Computed values

crystal; theory; remark; segregation energy from the energetically most favorable site in bulk copper (negative if exothermic) [eV]
diffusive transport of platinum along the Σ3[1-10](111) symmetric tilt GB in copper (fcc); GGA-PBEsol; the same calculation in r2SCAN missed its lab check; 0.02